Within GGA-PBEsol, ordered Sc0.5In0.25Al0.25N (Pm) (+2% uniaxial deformation along [010], cell otherwise fixed) is found to have a computed minimum direct band gap of 1.993 eV.